Q: What does r2SCAN + spin-orbit coupling give for Cd2CaP2 (space group No. 164)?
A: The SOC-induced valence-band spin splitting is 0.00 meV, the linear-in-k valence-band spin-splitting parameter is 0.00 eV Å, the CB spin splitting is 0.00 meV and the spin-splitting parameter α of the conduction band is 0.00 eV Å.

Q: What does r2SCAN + spin-orbit coupling give for InO2H (space group No. 31)?
A: The SOC-induced valence-band spin splitting is 0.00 meV and the CB spin splitting is 0.00 meV.

Q: What does r2SCAN + spin-orbit coupling give for GaCa2F7 (space group No. 62)?
A: The SOC-induced valence-band spin splitting is 0.00 meV, the linear-in-k valence-band spin-splitting parameter is 0.00 eV Å, the CB spin splitting is 0.00 meV and the spin-splitting parameter α of the conduction band is 0.00 eV Å.

Task: estimate the r2SCAN + spin-orbit coupling result for InFrP2S7 (space group No. 5).
Answer: SOC-induced valence-band spin splitting 1 meV, linear-in-k valence-band spin-splitting parameter 0.05 eV Å and CB spin splitting 4 meV

Q: What does r2SCAN + spin-orbit coupling give for La2LiAsO6 (space group No. 12)?
A: The SOC-induced valence-band spin splitting is 0.00 meV, the linear-in-k valence-band spin-splitting parameter is 0.00 eV Å, the CB spin splitting is 0.00 meV and the spin-splitting parameter α of the conduction band is 0.00 eV Å.

Task: estimate the r2SCAN + spin-orbit coupling result for Rb4FrI5 (space group No. 166).
Answer: SOC-induced valence-band spin splitting 0.00 meV, linear-in-k valence-band spin-splitting parameter 0.00 eV Å, CB spin splitting 0.00 meV and spin-splitting parameter α of the conduction band 0.00 eV Å

Q: What does r2SCAN + spin-orbit coupling give for SnGe2Se6 (space group C2/c)?
A: The SOC-induced valence-band spin splitting is 0.00 meV, the linear-in-k valence-band spin-splitting parameter is 0.00 eV Å, the CB spin splitting is 0.00 meV and the spin-splitting parameter α of the conduction band is 0.00 eV Å.

Q: What does r2SCAN + spin-orbit coupling give for Tl3BiAs2O8 (space group No. 164)?
A: The SOC-induced valence-band spin splitting is 0.00 meV, the linear-in-k valence-band spin-splitting parameter is 0.00 eV Å, the CB spin splitting is 0.00 meV and the spin-splitting parameter α of the conduction band is 0.00 eV Å.

Task: estimate the r2SCAN + spin-orbit coupling result for HgAc2O4 (space group No. 12).
Answer: SOC-induced valence-band spin splitting 0.00 meV, linear-in-k valence-band spin-splitting parameter 0.00 eV Å, CB spin splitting 0.00 meV and spin-splitting parameter α of the conduction band 0.00 eV Å

Task: estimate the r2SCAN + spin-orbit coupling result for NbCa2N3 (space group No. 15).
Answer: SOC-induced valence-band spin splitting 0.00 meV, linear-in-k valence-band spin-splitting parameter 0.00 eV Å, CB spin splitting 0.00 meV and spin-splitting parameter α of the conduction band 0.00 eV Å

Task: estimate the r2SCAN + spin-orbit coupling result for C16H13ClINO (space group P-1).
Answer: SOC-induced valence-band spin splitting 0.00 meV, linear-in-k valence-band spin-splitting parameter 0.00 eV Å, CB spin splitting 0.00 meV and spin-splitting parameter α of the conduction band 0.00 eV Å

Task: estimate the r2SCAN + spin-orbit coupling result for Li4BiScO6 (space group C2).
Answer: SOC-induced valence-band spin splitting 1 meV and CB spin splitting 0.00 meV

Q: What does r2SCAN + spin-orbit coupling give for CeNa2S3 (space group No. 12)?
A: The SOC-induced valence-band spin splitting is 0.00 meV, the linear-in-k valence-band spin-splitting parameter is 0.00 eV Å, the CB spin splitting is 0.00 meV and the spin-splitting parameter α of the conduction band is 0.00 eV Å.

Q: What does r2SCAN + spin-orbit coupling give for Zn4P6N12Se (space group I-43m)?
A: The SOC-induced valence-band spin splitting is 0.00 meV and the CB spin splitting is 0.00 meV.

Q: What does r2SCAN + spin-orbit coupling give for PtNa2O2 (space group No. 71)?
A: The SOC-induced valence-band spin splitting is 0.00 meV, the linear-in-k valence-band spin-splitting parameter is 0.00 eV Å, the CB spin splitting is 0.00 meV and the spin-splitting parameter α of the conduction band is 0.00 eV Å.

Task: estimate the r2SCAN + spin-orbit coupling result for Bi2RbCsO4 (space group No. 5).
Answer: SOC-induced valence-band spin splitting 0.00 meV and CB spin splitting 24 meV

Task: estimate the r2SCAN + spin-orbit coupling result for AcLa2K3Se6 (space group No. 12).
Answer: SOC-induced valence-band spin splitting 0.00 meV, linear-in-k valence-band spin-splitting parameter 0.00 eV Å, CB spin splitting 0.00 meV and spin-splitting parameter α of the conduction band 0.00 eV Å

Q: What does r2SCAN + spin-orbit coupling give for C14H12N2O4SZn (space group No. 2)?
A: The SOC-induced valence-band spin splitting is 0.00 meV, the linear-in-k valence-band spin-splitting parameter is 0.00 eV Å, the CB spin splitting is 0.00 meV and the spin-splitting parameter α of the conduction band is 0.00 eV Å.

Q: What does r2SCAN + spin-orbit coupling give for YNb2O5N (space group P1)?
A: The SOC-induced valence-band spin splitting is 0.00 meV and the CB spin splitting is 0.00 meV.

Q: What does r2SCAN + spin-orbit coupling give for PbRbCs2Br5 (space group No. 71)?
A: The SOC-induced valence-band spin splitting is 0.00 meV, the linear-in-k valence-band spin-splitting parameter is 0.00 eV Å, the CB spin splitting is 0.00 meV and the spin-splitting parameter α of the conduction band is 0.00 eV Å.

Task: estimate the r2SCAN + spin-orbit coupling result for AuCs4I2Br (space group No. 10).
Answer: SOC-induced valence-band spin splitting 0.00 meV, linear-in-k valence-band spin-splitting parameter 0.00 eV Å, CB spin splitting 0.00 meV and spin-splitting parameter α of the conduction band 0.00 eV Å

Q: What does r2SCAN + spin-orbit coupling give for SrGaO4B (space group No. 55)?
A: The SOC-induced valence-band spin splitting is 0.00 meV, the linear-in-k valence-band spin-splitting parameter is 0.00 eV Å, the CB spin splitting is 0.00 meV and the spin-splitting parameter α of the conduction band is 0.00 eV Å.

Task: estimate the r2SCAN + spin-orbit coupling result for Rb2Mg(H2P2O7)2·2H2O (space group No. 2).
Answer: SOC-induced valence-band spin splitting 0.00 meV, linear-in-k valence-band spin-splitting parameter 0.00 eV Å, CB spin splitting 0.00 meV and spin-splitting parameter α of the conduction band 0.00 eV Å

Q: What does r2SCAN + spin-orbit coupling give for YLaRb2Te4 (space group No. 10)?
A: The SOC-induced valence-band spin splitting is 0.00 meV, the linear-in-k valence-band spin-splitting parameter is 0.00 eV Å, the CB spin splitting is 0.00 meV and the spin-splitting parameter α of the conduction band is 0.00 eV Å.